First-principles data

α-cristobalite SiO2(101) with 4.9 Si-CH3 per nm², recoil ejection of O from the surface, one trajectory with 11.92 eV imparted along the outward normal to O lying 2.45 Å below the uppermost atom and held to the surface by 2 O-Si bonds, 1.63 nm² surface cell at 0 K; r2SCAN molecular dynamics; force pulling the O back (at 78.77 fs) 0.07 eV/Å; force pulling the O back (at 102.56 fs) 0.01 eV/Å; force pulling the O back (at 127.67 fs) 0.05 eV/Å; force pulling the O back (at 151.67 fs) 0.04 eV/Å